DFT-HSE06 run on polar HfO₂ (Pca2_1, No. 29) with 12.5% Y occupancy of the cation positions, the dopants grouped on adjoining sites and 3.12% of the O positions left empty to compensate, stress-free, Hf28Y4O62 cell (remark: not checked against measurements) finished: calculated VBM–CBM gap (counting any defect levels) = 5.64 eV